DFT results

Compound	Case	Functional	Remark	Result
amorphous In-Ga-Zn oxide (In:Ga:Zn = 1:4:1)	Ga atom (bonded to 4 O; to 5 O without the defect; 2.47 Å from the defect) at an O vacancy holding one H (charge +1; as H on metal; the missing O was bonded to 1 In and 3 Ga; nearest metals Ga at 1.9 Å, Ga at 2.1 Å, Ga at 2.5 Å, In at 2.5 Å and Ga at 3.2 Å)	HSE06 on r2SCAN geometries	such values missed their lab check; a learned potential made the glass	⁷¹Ga NMR quadrupolar coupling parameter C_Q 17.8 MHz
a-InGaZnO$_4$ model prepared by cooling at 3 K/ps	Ga atom (bonded to 5 O; 3.72 Å from the defect) at interstitial H (charge -1; as a hydroxyl; nearest metals Zn at 2.5 Å, In at 2.6 Å, In at 2.7 Å, In at 2.7 Å and In at 2.7 Å)	LAK on r2SCAN geometries	such values missed their lab check; a learned potential made the glass; metals trap two of the electrons, and in HSE06 such forms are almost never as stable as charge +1; includes a lasting rearrangement of the glass	⁷¹Ga NMR quadrupolar coupling parameter C_Q 22.8 MHz
a-Ga$_2$O$_3$	Ga atom (neighbours O at 1.82, 1.85, 1.85 and 1.91 Å; nearest metal Ga at 2.87 Å; 2.93 Å from the defect) at an O vacancy (charge +2; the missing O was bonded to 2 Ga; nearest metals Ga at 2.5 Å, Ga at 2.9 Å, Ga at 3.2 Å, Ga at 3.4 Å and Ga at 3.6 Å)	LAK on r2SCAN geometries	such values missed their lab check; a learned potential made the glass; includes a lasting rearrangement of the glass	⁷¹Ga NMR quadrupolar coupling parameter C_Q 26.7 MHz; quadrupolar asymmetry parameter η$_Q$ 0.76
amorphous oxide of In and Ga in the atomic ratio 1:5	Ga atom (bonded to 4 O; to 5 O without the defect; 2.17 Å from the defect) at an O vacancy (charge 0; the missing O was bonded to 3 Ga; nearest metals Ga at 1.7 Å, Ga at 2.2 Å, Ga at 2.2 Å, Ga at 3.4 Å and Ga at 3.5 Å)	LAK on r2SCAN geometries	such values missed their lab check; a learned potential made the glass; includes a lasting rearrangement of the glass	⁷¹Ga NMR quadrupolar coupling parameter C_Q -18.5 MHz
amorphous mixed oxide of indium, gallium and zinc in the atomic proportions 3:2:1	Ga atom (neighbours O at 1.82, 1.83 and 1.88 Å; H at 1.67 Å; nearest metal Ga at 2.78 Å; 1.67 Å from the defect) at an O vacancy holding one H (charge -1; as H on metal; the missing O was bonded to 2 In and 2 Ga; nearest metals Ga at 1.7 Å, Ga at 1.9 Å, In at 2.9 Å, In at 3.4 Å and In at 3.4 Å)	HSE06 on r2SCAN geometries	such values missed their lab check; a learned potential made the glass; it may ionize in a larger cell; metals trap two of the electrons, and in HSE06 such forms are almost never as stable as charge +1; includes a lasting rearrangement of the glass	⁷¹Ga NMR quadrupolar coupling parameter C_Q -24.7 MHz; quadrupolar asymmetry parameter η$_Q$ 0.60
amorphous In-Ga oxide (In:Ga = 2:1)	Ga atom (neighbours O at 1.82, 1.83, 1.83 and 1.94 Å; nearest metal Ga at 3.00 Å; 3.17 Å from the defect) at interstitial H (charge +1; as a hydroxyl; nearest metals In at 2.5 Å, In at 2.6 Å, In at 2.7 Å, In at 2.7 Å and Ga at 3.2 Å)	HSE06 on r2SCAN geometries	such values missed their lab check; a learned potential made the glass	⁷¹Ga NMR quadrupolar coupling parameter C_Q 22.1 MHz; quadrupolar asymmetry parameter η$_Q$ 0.87
amorphous In-Ga oxide (In:Ga = 1:2)	Ga atom (with a share of the trapped electrons; neighbours O at 1.85, 1.90 and 1.96 Å; nearest metal In at 2.70 Å; 1.51 Å from the defect) at an O vacancy (charge 0; the missing O was bonded to 1 In and 2 Ga; nearest metals Ga at 1.5 Å, In at 1.9 Å, Ga at 2.4 Å, In at 3.2 Å and Ga at 3.6 Å)	LAK on r2SCAN geometries	such values missed their lab check; a learned potential made the glass; the sign means little, as η is near 1	⁷¹Ga NMR quadrupolar coupling parameter C_Q 16.1 MHz; quadrupolar asymmetry parameter η$_Q$ 0.96
amorphous Ga-Zn oxide (Ga:Zn = 1:1)	Ga atom (neighbours O at 1.82, 1.83 and 1.88 Å; H at 1.63 Å; nearest metal Ga at 3.03 Å; 1.63 Å from the defect) at an O vacancy holding one H (charge -1; as H on metal; the missing O was bonded to 1 Ga and 2 Zn; nearest metals Ga at 1.7 Å, Zn at 2.0 Å, Zn at 2.3 Å, Zn at 2.8 Å and Ga at 3.6 Å)	HSE06 on r2SCAN geometries	such values missed their lab check; a learned potential made the glass; it may ionize in a larger cell; metals trap two of the electrons; the sign means little, as η is near 1	⁷¹Ga NMR quadrupolar coupling parameter C_Q -9.2 MHz; quadrupolar asymmetry parameter η$_Q$ 0.98
amorphous oxide of In and Ga in the atomic ratio 3:1	Ga atom (bonded to 5 O at 1.85 to 2.17 Å), defect-free, quenched sample 8	r2SCAN with semicore states	such values missed their lab check; a learned potential made the glass; the sign means little, as η is near 1	⁷¹Ga NMR quadrupolar coupling parameter C_Q 15.2 MHz
amorphous In-Ga oxide (In:Ga = 1:1)	Ga atom (bonded to 5 O; 3.31 Å from the defect) at interstitial H (charge -1; as H on metal; nearest metals Ga at 1.6 Å, In at 2.0 Å, Ga at 2.7 Å, In at 2.7 Å and Ga at 3.3 Å)	r2SCAN	such values missed their lab check; a learned potential made the glass; usually not the lowest form at this charge	⁷¹Ga NMR quadrupolar coupling parameter C_Q 11.9 MHz; quadrupolar asymmetry parameter η$_Q$ 0.51
amorphous mixed oxide of indium, gallium and zinc in the atomic proportions 2:1:3	Ga atom (bonded to 4 O; to 5 O without the defect; 3.84 Å from the defect) at an O vacancy (charge +2; the missing O was bonded to 3 In and 1 Zn; nearest metals In at 2.1 Å, In at 2.4 Å, In at 2.7 Å, Zn at 2.8 Å and Zn at 3.4 Å)	LAK on r2SCAN geometries	such values missed their lab check; a learned potential made the glass; includes a lasting rearrangement of the glass	⁷¹Ga NMR quadrupolar coupling parameter C_Q 23.7 MHz
amorphous oxide of Ga and Zn in the atomic ratio 1:2	Ga atom (bonded to 4 O at 1.83 to 1.88 Å) (the lower in coupling of 2 such), defect-free, quenched sample 6	LAK on r2SCAN geometries	such values missed their lab check; a learned potential made the glass	⁷¹Ga NMR quadrupolar coupling parameter C_Q -12.6 MHz
amorphous Ga-Zn oxide (Ga:Zn = 5:1)	Ga atom (with a share of the trapped electrons; neighbours O at 1.85, 1.94, 2.01 and 2.19 Å; nearest metal Ga at 2.49 Å; 1.51 Å from the defect) at an O vacancy (charge 0; the missing O was bonded to 3 Ga; nearest metals Ga at 1.5 Å, Ga at 1.5 Å, Ga at 2.0 Å, Ga at 3.2 Å and Zn at 3.3 Å)	r2SCAN	such values missed their lab check; a learned potential made the glass	⁷¹Ga NMR quadrupolar coupling parameter C_Q -29.1 MHz; quadrupolar asymmetry parameter η$_Q$ 0.41
amorphous mixed oxide of indium, gallium and zinc in the atomic proportions 2:3:1	Ga atom (bonded to 6 O; 3.29 Å from the defect) at an O vacancy (charge +2; the missing O was bonded to 2 In and 2 Zn; nearest metals In at 1.8 Å, Zn at 2.0 Å, Zn at 2.3 Å, In at 3.0 Å and Ga at 3.3 Å)	LAK on r2SCAN geometries	such values missed their lab check; a learned potential made the glass	⁷¹Ga NMR quadrupolar coupling parameter C_Q -7.7 MHz
amorphous oxide of Ga and Zn in the atomic ratio 2:1	Ga atom (bonded to 4 O and 1 H; to 5 O without the defect; 1.75 Å from the defect) at an O vacancy holding two H (charge +2; as one H on metal and a hydroxyl; the missing O was bonded to 2 Ga and 1 Zn; nearest metals Ga at 1.8 Å, Ga at 1.9 Å, Zn at 3.2 Å, Ga at 3.4 Å and Ga at 3.5 Å)	r2SCAN	such values missed their lab check; a learned potential made the glass	⁷¹Ga NMR quadrupolar coupling parameter C_Q 16.8 MHz; quadrupolar asymmetry parameter η$_Q$ 0.41
amorphous mixed oxide of indium, gallium and zinc in the atomic proportions 1:2:1	Ga atom (bonded to 5 O; 3.70 Å from the defect) at an O vacancy holding one H (charge -1; as H on metal; the missing O was bonded to 1 In and 2 Zn; nearest metals Zn at 1.7 Å, Zn at 1.9 Å, In at 2.3 Å, Ga at 3.3 Å and Ga at 3.7 Å)	HSE06 on r2SCAN geometries	such values missed their lab check; a learned potential made the glass; metals trap two of the electrons, and in HSE06 such forms are almost never as stable as charge +1; the sign means little, as η is near 1	⁷¹Ga NMR quadrupolar coupling parameter C_Q -15.9 MHz
amorphous mixed oxide of indium, gallium and zinc in the atomic proportions 1:3:6	Ga atom (bonded to 4 O; 2.74 Å from the defect) at interstitial H (charge -1; as a hydroxyl; nearest metals Zn at 2.3 Å, Zn at 2.5 Å, Ga at 2.6 Å, Ga at 2.6 Å and Zn at 2.7 Å)	HSE06 on r2SCAN geometries	such values missed their lab check; a learned potential made the glass; it may ionize in a larger cell; metals trap two of the electrons, and in HSE06 such forms are almost never as stable as charge +1; the sign means little, as η is near 1	⁷¹Ga NMR quadrupolar coupling parameter C_Q -9.0 MHz
amorphous mixed oxide of indium, gallium and zinc in the atomic proportions 1:3:2	Ga atom (bonded to 4 O; 3.79 Å from the defect) at an O vacancy holding one H (charge -1; as H on metal; the missing O was bonded to 2 Ga and 1 Zn; nearest metals Ga at 1.5 Å, Ga at 1.6 Å, Zn at 2.0 Å, Ga at 3.5 Å and Zn at 3.5 Å)	LAK on r2SCAN geometries	such values missed their lab check; a learned potential made the glass; metals trap two of the electrons, and in HSE06 such forms are almost never as stable as charge +1	⁷¹Ga NMR quadrupolar coupling parameter C_Q 24.5 MHz